Calculated properties

Within HSE06 on r2SCAN+rVV10 geometries, Nd-doped monoclinic ZrO2 (P21/c) with Nd on 6.25% of cation sites and charge-compensating vacancies on 1.56% of O sites (epitaxially strained to the (111) plane of the polar phase at +2% biaxial strain, in its own lowest-energy orientation, single Zr30Nd2O63 SQS) (remark: not checked against measurements; 4f levels left out) is found to have a calculated band gap (counting any defect levels) of 5.00 eV.
An H atom (neighbours Ga at 1.71 Å (which has 4 O), Ga at 1.74 Å (4 O); nearest O at 2.27 and 2.34 Å) at an O vacancy with one H 2.9 Å away (charge -1; as H on metal; the missing O was bonded to 4 Ga; the metals nearest to the vacant site are Ga at 1.4 Å, Ga at 1.5 Å, Ga at 2.4 Å, Ga at 3.5 Å and Ga at 3.8 Å) in amorphous In-Ga oxide (In:Ga = 1:5) was studied in r²SCAN (remark: such values missed their lab check, which had only other elements; a learned potential made the glass; metals trap two of the electrons, and in HSE06 such forms are almost never as stable as charge +1), where its ²H quadrupolar coupling constant (C_Q) equals 0.047 MHz and its asymmetry parameter of the nuclear quadrupole interaction equals 0.88.
Within binary-encounter-Bethe (BEB) theory on G0W0 levels//ωB97X-D3(BJ), gaseous GaHF (name: fluorohydridogallium) (remark: not checked against measurements) is found to have an electron-impact TICS at 10 eV of 0.0884 Å², an electron-impact TICS at 12 eV of 0.270 Å², an electron-impact TICS at 15 eV of 0.660 Å², an electron-impact TICS at 20 eV of 1.61 Å², an electron-impact TICS at 30 eV of 2.95 Å² and an electron-impact TICS at 50 eV of 4.26 Å².
An O atom (bonded to 2 In and 1 Zn; to 2 In and 2 Zn without the defect; 2.74 Å from the defect) at an O vacancy with one H 2.6 Å away (charge -1; as H on metal; the missing O was bonded to 2 In and 1 Zn; the metals nearest to the vacant site are Zn at 1.7 Å, In at 1.7 Å, In at 1.9 Å, In at 3.2 Å and Zn at 3.7 Å) in amorphous In-Zn oxide (In:Zn = 1:2) was studied in r²SCAN (remark: not checked against measurements; a learned potential made the glass; metals trap two of the electrons, and in HSE06 such forms are almost never as stable as charge +1; without the cell's charged background, about 0.2 eV higher per unit of positive charge; with the core hole its sign may differ), where its initial-state O 1s core-level shift (CLS) from the mean O binding energy in the defect-free film equals -0.20 eV and its O 1s BE shift (initial state only, same atom, defective minus pristine) equals -0.31 eV.
Within HISS, the vacancy-Mg pair (V(In)–Mg(Zn)) in IGZO (space group #10) (ordered cation arrangement, at the In site with 6 O nearest neighbours, mean distance 2.19 Å, net magnetization 1 μB in charge state -2 and 0 μB in charge state -3) (remark: the same atoms are lower as another defect; the pair isn't bound at some charges; this method missed its lab check) is found to have an E(2-/3-) - E_VBM of 2.13 eV and an E_CBM - E(2-/3-) of 1.91 eV.
Hf diffusion by exchange with a vacancy in osmium (space group #194) (on the Os sublattice, in a pair with one Os vacancy) was studied in optB86b-vdW on r2SCAN geometries (remark: the same calculation in r2SCAN missed its lab check on differences between solutes), where its E_a for diffusion, equilibrium c_v equals 5.98 eV and its E_a for diffusion at constant c_v equals 2.67 eV.
Er-doped monoclinic Hf0.5Zr0.5O2 (P21/c) with Er on 6.25% of cation sites and charge-compensating vacancies on 1.56% of O sites (epitaxially strained to the (001) plane of the polar phase at 0% biaxial strain, in its own lowest-energy orientation, single Hf15Zr15Er2O63 SQS) was studied in LDA (remark: not checked against measurements), where its energy relative to the polar orthorhombic Pca2_1 film equals -26.5 meV per formula unit.
one S atom on free-standing monolayer h-BN with a four-atom hole (one N and its three neighbours) whose 6 rim atoms are replaced by O was studied in HSE06-D3(BJ) on r2SCAN+rVV10 geometries (remark: r2SCAN+rVV10 missed the one such barrier measured; a lower path may be missing; the atom probably desorbs more easily than it passes; partly strain, at r2SCAN+rVV10's lattice constant), where its barrier to cross the sheet from the site where it first adsorbs equals 0.98 eV.
Within rev-vdW-DF2, Ru(Me-amd)2(CO)2 adsorbed on Ru(0001) precovered with 1.3 Me-amd per nm² (1.59 nm² cell, Me-amd: N,N'-dimethylacetamidinate) (remark: the search may have missed a lower arrangement of the layer) is found to have a shortest bond from adsorbate Ru to surface Ru of 2.75 Å, a d(N_ads–Ru_surf), shortest of 2.13 Å, a d(C_ads–Ru_surf), shortest of 1.99 Å, a maximum C-N bond length within the adsorbate of 1.48 Å, an adsorbate C–C bond length of 1.51 Å and a maximum Ru-N bond length within the adsorbate of 2.21 Å.
the second intermediate in the aqueous cleavage of the Si-Si bond of SiF3-Si(GeH3)3 (a cluster model of SiGe) by OH⁻ (3 further explicit waters, etchant at 1 mol/L, associative path; at this point: adduct) was studied in B3LYP-D4/C-PCM, where its Si–Si distance to the leaving group equals 2.420 Å.
Within r2SCAN-D4//ωB97X-D3(BJ), the formation of Ga(GeH2F)F2 from GaF3 and GeH2 via gas-phase insertion is found to have a molar reaction enthalpy Δ_rH at T = 298 K of -206.4 kJ/mol.
Within optB88-vdW//rev-vdW-DF2, the reaction TiCpCl3* + SiI3* → TiCpCl2* + SiClI3* on Si-terminated C49-TiSi2(021) (axes a < c < b) (remark: this method puts whole depositions too far uphill; an adsorbed state has a lower form, perhaps behind a barrier; the surface itself rearranges; an adsorbate has partly split) is found to have a surface reaction energy ΔE, each adsorbate in its own cell of -0.41 eV.
Within HSE, oxygen vacancy with incorporated sulfur near the interface between amorphous Al2O3 and the amorphous InGaZnO4 beneath it (0.6 angstroms inside the Al2O3 (amorphous) from interface 1) (remark: one site in one model; shallow levels aren't counted; the passivant doesn't stay bonded at the defect; includes a wider rearrangement of the stack; a more oxidized form may be more stable; its depth differs with its charge) is found to have a lowest-formation-energy charge state with the Fermi level at the valence band edge of amorphous InGaZnO4 of 6 e.
Within LAK on r2SCAN geometries, an O atom (bonded to 1 In, 1 Ga and 2 Zn; 3.26 Å from the defect) at an O vacancy (charge +2; the missing O was bonded to 2 Ga and 1 Zn; nearest metals Ga at 1.9 Å, Zn at 2.1 Å, Ga at 2.6 Å, Ga at 3.2 Å and Zn at 3.3 Å) in amorphous 1:3:2 indium-gallium-zinc oxide (remark: such values missed their lab check; a learned potential made the glass) is found to have an oxygen-17 quadrupolar coupling C_Q of 3.51 MHz.
a bilayer of WSSe (S-W-Se from the bottom) on WSSe (Se-W-S from the bottom) in AbA AbA stacking (at -4% biaxial strain, sites lettered from the bottom, anions in capitals) was studied in rev-vdW-DF2 (remark: not checked against measurements; sensitive to the choice of valence shells), where its energy relative to AbA BcB stacking equals 64.71 meV per unit cell and its perpendicular distance between facing atomic planes of neighbouring layers equals 3.633 Å.
Within r²SCAN, Mg-doped InSb (F-43m, 2.3×10²⁰ cm⁻³, 1.56% of In sites substituted) (neutral dopant in a periodic supercell, lattice parameters fixed at undoped r2SCAN+rVV10 values, -43m site symmetry) (remark: not checked against measurements) is found to have a ⟨d_NN⟩ around Mg of 2.778 Å, a displacement Δr of Mg relative to the host lattice site of 0.00 Å and a mean nearest-neighbour distance at the substitution site in the pristine host of 2.824 Å.
Within ωB97M-V/C-PCM//B3LYP-D4, hydrolytic cleavage of the silicon–nitrogen bond of the SiCN model compound SiF3-NHSi(CH3)3 facilitated by aqueous H3PO4 (3 additional explicit H₂O, etchant at 1 mol L⁻¹, alternative pathway (associative) rather than the lowest found) (remark: this method missed its lab check; ωB97M-V's Si-N barriers are far below those from measured etch rates) is found to have a free energy of activation ΔG_act (25 °C, max. rise from reactants or any prior minimum) of 69.8 kJ/mol.
Within r²SCAN, missing O atom near the interface of a SiO2 film on Si(001) (at a depth of 3.1 Å in amorphous SiO2 from interface 2, 2-fold coordinated by Si) (remark: one site in one model; the carrier is trapped on other atoms nearby; its rebonding leaves an atom further out short of a bond; the defect moves or rebonds away from this site; the same calculation in HSE06 missed its lab check) is found to have a Hubbard U of the defect level, U_eff, with q = 0 as the middle charge state of 3.84 eV.
Within TASK on r2SCAN geometries, SnO2 (P42/mnm) at a substitutional I doping level of 5.7×10²⁰/cm³ (1.04% of O positions) (periodic neutral doping, host r2SCAN lattice, single mirror plane at the site, without spin-orbit coupling) (remark: the same calculation in HSE06 missed its lab check; another form is close in energy, and other methods may prefer it) is found to have a ΔE_BM (pristine host, rigid-band model, equal electron density) of 0.956 eV, an optical effective mass of the undoped host in the rigid-band approximation at the same electron concentration of 0.358 m₀ and a ħω_p (unscreened, undoped host in the RBA, equal electron density) of 1.49 eV.
Within PBE0-D3(BJ)/SMD//B3LYP-D4, Si-Ge bond breaking by F⁻(aq) in SiGe modeled as a Si(GeH3)(OH)2-GeH3 cluster (etchant 1 mol dm⁻³, 1 additional explicit solvent water, associative mechanism) (remark: this method missed its lab check; the change with temperature is unreliable; with so few waters the barrier may be far off; ωB97M-V's barriers for Ge and SiGe are far above those from measured etch rates) is found to have a base-10 logarithm of the per-bond Eyring rate in s⁻¹ at 80 °C and an etchant concentration of 1 mol L⁻¹ of 8.4.
Within r2SCAN+rVV10, the reaction Si-O + CH3OH → Si-OCH3 + H-O of one molecule with one Si-O bond in phosphosilicate glass (PSG) with P:Si = 1:8 (Si32P4O74 model) (at one 1.63 Å bond picked for a low transition state, with the attacked Si bonded to 4 O, and the leaving O to 1 P and 1 Si at an angle of 155° to the bond, in the product) (remark: the glass is a bond-switching model) is found to have a distance of the departing oxygen atom from the attacked silicon atom of 3.09 Å, a distance from the molecule-derived O to the attacked Si site of 1.64 Å, a separation between the incoming molecule's O and the transferred H of 1.47 Å and a d(O_leaving–H_transferred) of 1.02 Å.
The reaction Ge-S + NH3 → Ge-NH2 + H-S of one molecule with one Ge-S bond in GeS2 glass (at a typical Ge–S–Ge linkage of 99°, breaking bond 2.21 Å, target Ge bonded to 4 S, leaving S to 2 Ge) was studied in PBE0-D3(BJ) on r2SCAN+rVV10 geometries (remark: not checked against measurements; a learned potential made the glass), where its ΔE(free molecule + empty glass → pre-reaction complex) equals -0.63 eV.
A surface Ni atom (bonded to 9 Ni, and to N of the adsorbate; 0.1 Å above the adsorbate-free surface's top heavy atom; one of 3 alike) beside the adsorbed product of the step Ti(NMe2)4 → Ti(NMe2)3* + NMe2* on pristine Ni(111) (adsorbed at an areal density of 1.20/nm²) was studied in RPBE ΔSCF on r2SCAN+rVV10 geometries (remark: its lab check passed, but had no case like this; the product may have lower forms; about the mean of a spin-split line), where its Ni 2p3/2 binding energy shift relative to the substrate peak equals 0.06 eV.
The band of the C-H stretch of CH bonded to two C and Ru (the lower in wavenumber of 2 such; 3 modes per cell) at the reacting site after the step Ru(chd)(CO)3 → Ru(chd)(CO)2* + CO (chd = 1,3-cyclohexadiene) on α-cristobalite SiO2(101) with 4.9 single silanols per nm² (1.6 nm² cell) was studied in rev-vdW-DF2 (remark: such values missed their lab check in r2SCAN+rVV10; the product may have lower forms), where its intensity-weighted band center in the harmonic approximation equals 3041 1/cm.
A C atom (in C3H9Si; bonded to 3 H and Si; one of 3 alike) of the adsorbed product of the step N-H* + SiMe3(NMe2) → N-SiMe3* + HNMe2 on GaN(10-10) with one NH2 adsorbed at each top-layer Ga site and one H at each top-layer N site (adsorbed at an areal density of 1.01/nm²) was studied in r2SCAN ΔSCF on r2SCAN+rVV10 geometries (remark: not checked against measurements; the product may have lower forms), where its C 1s core-level shift in the initial-state approximation, referenced to C bonded to 3 H and Si in gaseous Me3SiNMe2 equals -0.18 eV.
Within binary-encounter-Bethe (BEB) theory on Hartree-Fock orbitals with an ωB97M-V threshold, gaseous SiMeEt (name: ethyl(methyl)silicon) (remark: this method missed its lab check) is found to have a maximum total electron-impact ionization cross section of 12.4 Å².
CHCCCHCO* dissociation to CHCCCHC* + O* at the (100) surface of iridium was studied in RPBE//rev-vdW-DF2, where its intrinsic activation energy of the surface step, from the adsorbed reactant equals 1.21 eV.
the aqueous equilibrium [WO2(C2H3O2)(OH)(H2O)2] ⇌ [WO2(C2H3O2)(OH)2(H2O)]⁻ + H⁺ (ligand, in any protonation state: acetate) was studied in ωB97M-V/SMD//B3LYP-D4 with 12 explicit outer waters plus a DLPNO-CCSD(T) correction found without them (remark: the same calculation in ωB97M-V/SMD missed its lab check; the method's mean absolute error on like measurements is 1.9 log units), where its −log K_a at 25 °C equals 4.9.
Within r2SCAN+rVV10, tetragonal (P42/nmc) Hf0.25Zr0.75O2 with La on 6.25% of the cation sites and compensating vacancies on 1.56% of the O sites (stress-free, one quasi-random Zr23Hf7La2O63 cell) is found to have a crystallographic density of 7.046 g cm⁻³ and an effective IR-active phonon frequency of 165 1/cm.
A substitutional Os impurity at the Al site in corundum (alumina) (charge 0, spin 1/2, about C3 symmetry, nucleus: O with 4 Al at 1.84 to 1.98 Å, 3.85 Å from the atom with the most spin, mean of 3 alike) was studied in HSE, where its ¹⁷O HFC principal value A_ii (lowest in magnitude) equals -1.05 MHz, its oxygen-17 hyperfine interaction tensor eigenvalue with the middle absolute value equals -1.07 MHz, its principal component of A(¹⁷O) with the largest absolute value equals -2.27 MHz and its core contribution to the ¹⁷O Fermi contact term equals 0.15 MHz.
Within r2SCAN+rVV10, a free-standing (001) film of 6 cation layers cut from monoclinic (P21/c) ZrO2 (2×1 cell, bare, doped with 2 Lu for Zr and 1 O vacancy per 54 Å² cell, dopants in the outermost cation layer) (remark: not checked against measurements; the k-mesh can miss a band edge; 4f levels left out) is found to have an IE (dopant-side face) of 6.87 eV, an energy from the valence band maximum to the vacuum level at the far face of 7.75 eV, an electron affinity χ on the dopant side of 2.95 eV, an electron affinity E_ea of the film face away from the dopants of 3.83 eV and a calculated band gap (counting any surface states) of 3.91 eV.
Within ωB97M-V/C-PCM//B3LYP-D4, H3PO4-induced scission of the Si–O linkage of SiF3-OH in the aqueous phase (associative pathway, 3 additional explicit waters, etchant concentration 1 mol/L) (remark: this method missed its lab check) is found to have a G(reactant complex) − G(separated reactants) at 25 °C of 15.0 kJ/mol, a Gibbs energy ΔG of transition state 2 (transfer of hydrogen) relative to the infinitely separated reactants at 25 °C of 30.4 kJ/mol, a Gibbs energy ΔG of the 2nd intermediate (addition complex) relative to the infinitely separated reactants at 25 °C of 24.4 kJ/mol and a G_rel of the product complex (25 °C, reference: infinitely separated reactants) of 39.5 kJ/mol.